Simulation summary

wurtzite AlN with Er on 4.17% of the cation sites, stress-free, one quasi-random Al46Er2N48 cell
functional: HSE06 on r²SCAN+rVV10 geometries
remark: this method missed its lab check; 4f levels left out
calculated bandgap (counting any defect levels): 5.43 eV

hydroxylated m-ZrO2(-111) slab carrying 4.5 bridging OH per nm², reaction C2H3O2* + H2 → AcOH + H* at a full inhibitor layer of acetic acid (bound by AcOH + OH* → C2H3O2* + H2O; 4.5 per nm²), 1.33 nm² slab cell, gas phase at 10 Pa
functional: transition-state theory on optB88-vdW//r²SCAN+rVV10
remark: r2SCAN+rVV10 missed its lab check on layers' densities and losses; an unconfirmed saddle; with estimated vibrations
activation energy for reaction out of the adsorbed state from the Arrhenius equation at 250 °C: 1.15 eV
decadic logarithm of the rate coefficient in s⁻¹ for reaction out of the adsorbed state at 250 °C: 1.8
decadic logarithm of the reaction probability per incident molecule at 250 °C: -20.4

a-In-Ga-O (cation ratio In:Ga = 1:1), O atom (neighbours Ga at 1.93 Å (which has 4 O), Ga at 1.98 Å (5 O), In at 2.26 Å (5 O), In at 2.39 Å (4 O); 4.22 Å from the defect) at an O vacancy holding one H (charge 0; as H on metal; the missing O was bonded to 2 In and 1 Ga; nearest metals Ga at 1.8 Å, In at 2.3 Å, In at 2.6 Å, In at 3.7 Å and In at 3.7 Å)
functional: r2SCAN
remark: not checked against measurements; a learned potential made the glass; it may ionize in a larger cell; this form is never the stable one in HSE06
A_iso(¹⁷O): -103 MHz
¹⁷O hyperfine coupling Axx (smallest-magnitude principal value): -93.0 MHz
¹⁷O hyperfine coupling Ayy (intermediate-magnitude principal value): -93.0 MHz
¹⁷O hyperfine principal value (largest in magnitude): -121 MHz

gaseous Re(OH), name: hydroxorhenium
functional: binary-encounter-Bethe (BEB) theory on Hartree-Fock orbitals with an ωB97M-V threshold
remark: not checked against measurements; Hartree-Fock's electronic state may differ from DFT's
total ionization cross section at an incident electron energy of 8 eV: 0.000466 Å²
total ionization cross section at an incident electron energy of 10 eV: 0.408 Å²
total ionization cross section at an incident electron energy of 12 eV: 0.958 Å²
total ionization cross section at an incident electron energy of 15 eV: 1.94 Å²
total ionization cross section at an incident electron energy of 20 eV: 3.53 Å²
total ionization cross section at an incident electron energy of 30 eV: 5.51 Å²

(110) surface of ZnF2, reaction Zn* + 2 F* + 2 HBr(g) → Zn vacancy + ZnBr2(g) + 2 HF(g) at a top Zn atom (originally bonded to 5 F), 1.65 nm² supercell
functional: RPBE//r²SCAN+rVV10
remark: r2SCAN+rVV10 missed its lab check on which materials etch
overall reaction energy per removed atom: 0.27 eV

first transition state in the aqueous cleavage of the Si-N bond of Si(NH2)3-N(SiH3)2 (a cluster model of silicon nitride) by water (helped by H2PO4⁻), 3 further explicit waters, etchant at 1 mol/L, associative path; at this point: Si-O forms
functional: ωB97M-V/SMD//B3LYP-D4
Wiberg bond index (WBI) for the Si-N bond to the departing group: 0.77
IAO charge on the central Si atom: 1.75 e
net atomic charge of the leaving N from IAO population analysis: -1.32 e
bond order (Wiberg) of the nascent Si–O bond: 0.05

gaseous MoSCl2⁺, doublet, cation of: dichlorosulfidomolybdenum
functional: ωB97X-D3(BJ)
zero-point energy EZP: 0.127 eV

gas-phase dissociation ZnEt(OSiMe3) → Zn(OSiMe3) + C2H5
functional: B2GP-PLYP-D3(BJ)//ωB97X-D3(BJ)
remark: not checked against measurements
bond dissociation energy at 0 K: 2.94 eV

a-Al2O3 on a-Si3N4, Si atom (bonded to 4 N at 1.71 to 1.77 Å; 1.3 Å into the amorphous Si3N4 from the interface) in a stack
functional: r²SCAN ΔSCF on HSE06 geometries
remark: atoms' shifts narrowly missed their lab check; one small model of the interface; the frozen core made Si's shifts 12% too large in test molecules
Si 2p binding energy shift relative to the average inside the amorphous Si3N4: -0.05 eV

bare Mo(110) surface, ordered monolayer of the phosphonic acid C12H24F3O3P (R-PO(OH)2 → RPO3H* + ½ H2, R = 12,12,12-trifluorododecyl), 2-molecule cell, 4.09 molecules/nm²
functional: r²SCAN+rVV10 on rev-vdW-DF2 geometries
remark: this kind of calculation missed its lab check; such changes were mostly too negative
ΔWF upon coating: -0.57 eV

the gas-phase reaction Pd(PMe3)4 → Pd(PMe3)3 + PMe3
functional: a collision-limit estimate on r²SCAN-D4//PBE0-D3(BJ)
remark: not checked against measurements
log10 of an upper bound on the high-pressure rate constant in s⁻¹ at 200 °C: 11.4

amorphous InGaZnO4, Ga atom (with a share of the trapped electrons; neighbours O at 1.90, 1.95 and 2.03 Å; nearest metal Zn at 2.57 Å; 1.79 Å from the defect) at an O vacancy holding one H (charge -1; as H on metal; the missing O was bonded to 2 Ga and 1 Zn; nearest metals Zn at 1.6 Å, Ga at 1.8 Å, Ga at 1.9 Å, Zn at 3.2 Å and In at 3.3 Å)
functional: HSE06 on r²SCAN geometries
remark: such values missed their lab check; a learned potential made the glass; it may ionize in a larger cell; metals trap two of the electrons, and in HSE06 such forms are almost never as stable as charge +1
C_Q(⁷¹Ga): -28.6 MHz
ηQ: 0.52

amorphous Al2O3 with 7.2 F atoms/nm², surface Al atom (bonded to 4 O; 2.9 Å below the surface's top heavy atom; one of 2 alike)
functional: r²SCAN ΔSCF on r²SCAN+rVV10 geometries
remark: its lab check passed, but had no case like this; one small patch, and a learned potential made the glass; the surface is metastable, as it has a lower form
Al 2p3/2 CLS relative to the substrate component: -0.65 eV
initial-state component of the Al 2p3/2 binding energy shift with respect to the substrate line: -0.84 eV
Al 2p3/2 core-level shift from the substrate line (final-state part only): 0.19 eV

product complex of the gas-phase ligand exchange Cu(iPr-amd) + Zn(C2H5)2 → Cu(C2H5) + Zn(iPr-amd)(C2H5), singlet; iPr-amd: N,N'-diisopropylacetamidinate
functional: ωB97X-D3(BJ)
entropy with respect to the infinitely separated reactants (298 K, 1 bar): -213.9 J/(mol K)
copper–zinc interatomic distance for the additional bond joining the reactants: 2.38 angstrom
Mayer bond order (MBO) of the additional Cu–Zn bond linking the reactants: 0.26
net Hirshfeld charge on the first reactant moiety: 0.11 e

gas-phase ion-pair dissociation e⁻ + PbCl3 → PbCl2⁺ + Cl⁻ + e⁻
functional: CCSD(T)//ωB97X-D3(BJ)
remark: not checked against measurements
0 K thermochemical threshold energy: 7.48 eV

α-cristobalite SiO2(101) with 4.9 single silanols per nm², Si atom (in Cl2Si; bonded to 2 Cl, and to O and Si of the surface) of reacted SiCl2 (turned into Cl2HOSi (with OH from the slab, on Si)), coverage 0.61 per nm²
functional: PBEsol ΔSCF on r²SCAN+rVV10 geometries
remark: not checked against measurements; other products may be lower
EB(Si 2p3/2) − EB(Si 2p3/2 of Si bonded to 2 Cl in gas-phase SiCl2): -1.22 eV

rhombohedral BaTiO3 [R3m], interstitial B
functional: r²SCAN with HSE06 band edges
remark: a lower state may be missing; a further charge may be stable
highest stable defect charge state: 3 e
lowest stable charge state q: 1 e

the third intermediate in the aqueous cleavage of the Hf-O bond of Hf(OH)3-OHf(OH)3 (a cluster model of HfO2) by two HF, 3 further explicit waters, etchant at 1 mol/L, its parts already together, a path on which the metal first binds the new group; at this point: with the bond whole and a new group other than water on the metal
functional: B3LYP-D4/C-PCM
Hf–O(leaving group) distance: 2.521 angstrom

Si(110) slab with one H adsorbed on each Si atom of the top layer, SiH4 adsorbed, surface cell area 1.25 nm²
functional: r²SCAN+rVV10
shortest distance from the molecule's Si to the surface's H: 2.99 angstrom

tetragonal (P42/nmc) Hf0.5Zr0.5O2:Sr with Sr at a cation-site fraction of 9.38% and compensating V_O at an O-site fraction of 4.69%, relaxed lattice parameters and positions (zero stress), one Zr15Hf14Sr3O61 SQS, no configurational averaging
functional: r²SCAN+rVV10
remark: not checked against measurements; the tetragonal cell is distorted, and is tetragonal only on average; the cell is held, and may deform if free; nearer to cubic than to tetragonal
mean optical dielectric constant: 4.77

lone Mo adatom on the Pd-alloyed Ta(110) surface, with Pd in 25% of top-layer sites
functional: RPBE
remark: the same calculation in r2SCAN+rVV10 missed its lab check on metal adatoms; the added element's arrangement is assumed
adatom adsorption energy, E_ads = E(slab+atom) − E(slab) − E(atom): -4.308 eV

clean (110) surface of NiAl, surface Ni atom (bonded to H, 6 Al and 4 Ni, and to Si of the adsorbate; 0.1 Å above the adsorbate-free surface's top heavy atom; one of 2 alike) beside intact adsorbed SiH2Cl2, coverage = 1.08/nm2
functional: r²SCAN ΔSCF on r²SCAN+rVV10 geometries
remark: its lab check passed, but had no case like this; partly dissociated, with a bond stretched by over 18%
Ni 2p3/2 core-level binding energy relative to EF (calibrated against one experimental peak): 853.43 eV
Ni 2p3/2 CLS relative to the substrate component: 0.56 eV
initial-state component of the Ni 2p3/2 binding energy shift with respect to the substrate line: 0.62 eV
Ni 2p3/2 core-level shift from the substrate line (final-state part only): -0.06 eV

gas-phase ligand-exchange reaction CrO2Cl2 + Al(CH3)3 → CrO2(CH3)Cl + Al(CH3)2Cl
functional: ωB97X-D3(BJ)
remark: a species has a lower, rearranged form
interatomic distance R(Cr-C) of the newly created bond in the first product: 1.97 angstrom
Cr-C Mayer BO (bond formed, product 1): 1.06
Hirshfeld stockholder charge on the first product's chromium atom: 0.70 e

H-terminated GaN(0001), neutral Al atom on Ga's site, H-covered to 0.75 monolayer, 1.05 nm² periodic surface cell
functional: ωB97M-V//r²SCAN+rVV10
remark: r2SCAN+rVV10 missed its lab check
segregation energy from the fifth atomic layer to the top atomic layer (a covered site) (negative if favourable): 0.59 eV
segregation energy from the fifth atomic layer to the top atomic layer (a threefold site) (negative if favourable): 0.31 eV
fifth-to-third atomic layer segregation energy ΔE_seg (negative when energetically favored): 0.00 eV